Simulation summary

| Crystal | Symmetry | Functional | ΔE_f [eV atom⁻¹] |
|---|---|---|---|
| HfGeO4 | I41/a | r²SCAN | -2.83 |